## orthorhombic SrLaAgS₂Se [Cmcm]
DFT-HSE06 results
cell volume per atom: 26.5 A^3/atom